Simulation summary

LAK on r2SCAN geometries predicts that Si3Ge (P-4m2) doped with selenium to 7.5×10²⁰ cm⁻³ (2.08% of the silicon sites) (ordered alloy, periodic array of neutral dopants, site beside 2 Si and 2 Ge, at the undoped r2SCAN lattice, site symmetry mm2, no spin-orbit coupling) (remark: not checked against measurements; another form is close in energy, and other methods may prefer it; its carriers are neither clearly free nor bound) has a change in VBM energy due to doping, with the host atom cores as reference of -0.095 eV, a retained spectral weight at the valence band maximum (VBM) of 97 %, a percentage contribution of selenium to the valence band maximum (VBM) of 2.0 %, an E_C(doped) − E_C(undoped) with the host cores aligned of -0.070 eV, a spectral weight retained by the conduction band edge of 96 % and a Se-projected weight of the conduction-band edge of 3.2 %.
HSE06 on r2SCAN geometries predicts that MgZnO2 (Pmc21) with Si on 6.25% of the Mg sites (1.3×10²¹ cm⁻³) (ordered alloy, periodic array of neutral dopants, at the undoped r2SCAN lattice, no spin-orbit coupling) (remark: not checked against measurements) has a change in VBM energy due to doping, with the host atom cores as reference of -0.071 eV, a retained spectral weight at the valence band maximum (VBM) of 87 %, a percentage contribution of silicon to the valence band maximum (VBM) of 0.1 %, an E_C(doped) − E_C(undoped) with the host cores aligned of -0.428 eV, a spectral weight retained by the conduction band edge of 96 % and a Si-projected weight of the conduction-band edge of 1.4 %.
r2SCAN on r2SCAN+rVV10 geometries predicts that 2H-WS2 (P63/mmc) with Sb on 1% of the S sites (3.7×10²⁰ cm⁻³) (bulk layered crystal, periodic array of neutral dopants, at the undoped r2SCAN+rVV10 lattice, no spin-orbit coupling) (remark: not checked against measurements) has a change in VBM energy due to doping, with the host atom cores as reference of 0.042 eV, a retained spectral weight at the valence band maximum (VBM) of 97 %, a percentage contribution of antimony to the valence band maximum (VBM) of 1.6 %, an E_C(doped) − E_C(undoped) with the host cores aligned of 0.005 eV, a spectral weight retained by the conduction band edge of 98 % and a Sb-projected weight of the conduction-band edge of 0.4 %.
TASK on r2SCAN geometries gives 3C-SiC (space group F-43m) with 1.56% of the Si atoms replaced by O (7.6×10²⁰ cm⁻³) (periodic array of neutral dopants, at the undoped r2SCAN lattice, site symmetry mm2, no spin-orbit coupling) (remark: not checked against measurements) a change in VBM energy due to doping, with the host atom cores as reference of 0.022 eV, a retained spectral weight at the valence band maximum (VBM) of 88 %, a percentage contribution of oxygen to the valence band maximum (VBM) of 3.6 %, an E_v(minority spin) − E_v(majority spin) of 0.037 eV, an E_C(doped) − E_C(undoped) with the host cores aligned of 0.099 eV and a spectral weight retained by the conduction band edge of 95 %.
LAK on r2SCAN geometries predicts that P-substituted beta-Ga2O3 (C2/m, Ga-site fraction 1.67%, dopant concentration 6.3×10²⁰ cm⁻³) (periodic array of neutral dopants, site beside 4 O, at the undoped r2SCAN lattice, site symmetry m, no spin-orbit coupling) (remark: not checked against measurements) has a change in VBM energy due to doping, with the host atom cores as reference of -0.022 eV, a retained spectral weight at the valence band maximum (VBM) of 94 %, a percentage contribution of phosphorus to the valence band maximum (VBM) of 0.0 %, an E_C(doped) − E_C(undoped) with the host cores aligned of -0.070 eV, a spectral weight retained by the conduction band edge of 99 % and a P-projected weight of the conduction-band edge of 0.5 %.
r2SCAN gives Si3Ge (P-4m2) doped with beryllium to 7.5×10²⁰ cm⁻³ (6.25% of the germanium sites) (ordered alloy, periodic array of neutral dopants, at the undoped r2SCAN lattice, no spin-orbit coupling) (remark: not checked against measurements) a change in VBM energy due to doping, with the host atom cores as reference of 0.181 eV, a retained spectral weight at the valence band maximum (VBM) of 95 %, a percentage contribution of beryllium to the valence band maximum (VBM) of 3.7 %, an E_C(doped) − E_C(undoped) with the host cores aligned of 0.118 eV, a spectral weight retained by the conduction band edge of 94 % and a Be-projected weight of the conduction-band edge of 0.7 %.
HSE06 on r2SCAN+rVV10 geometries predicts that vanadium-doped 2H-MoSe2 (P63/mmc) at a doping level of 6.7×10²⁰ atoms/cm³ (4.17% Mo-site substitution) (bulk layered crystal, periodic array of neutral dopants, at the undoped r2SCAN+rVV10 lattice, no spin-orbit coupling) (remark: not checked against measurements) has a change in VBM energy due to doping, with the host atom cores as reference of 0.113 eV, a retained spectral weight at the valence band maximum (VBM) of 96 %, a percentage contribution of vanadium to the valence band maximum (VBM) of 5.4 %, an E_C(doped) − E_C(undoped) with the host cores aligned of 0.042 eV, a spectral weight retained by the conduction band edge of 99 % and a V-projected weight of the conduction-band edge of 1.3 %.
r2SCAN predicts that Tl-doped ZnO (P63mc, 1.39% of Zn sites substituted, 5.9×10²⁰ cm⁻³) (periodic array of neutral dopants, at the undoped r2SCAN lattice, no spin-orbit coupling) (remark: not checked against measurements; its carriers are neither clearly free nor bound) has a change in VBM energy due to doping, with the host atom cores as reference of -0.001 eV, a retained spectral weight at the valence band maximum (VBM) of 98 %, a percentage contribution of thallium to the valence band maximum (VBM) of 0.1 % and an E_v(minority spin) − E_v(majority spin) of 0.008 eV.
TASK on r2SCAN geometries gives cubic SrTiO3 (Pm-3m) with W on 6.25% of the Ti sites (1.0×10²¹ cm⁻³) (periodic array of neutral dopants, at the undoped r2SCAN lattice, no spin-orbit coupling) (remark: not checked against measurements) a change in VBM energy due to doping, with the host atom cores as reference of -0.120 eV, a retained spectral weight at the valence band maximum (VBM) of 98 %, a percentage contribution of tungsten to the valence band maximum (VBM) of 0.0 %, an E_C(doped) − E_C(undoped) with the host cores aligned of -0.034 eV, a spectral weight retained by the conduction band edge of 79 % and a W-projected weight of the conduction-band edge of 17 %.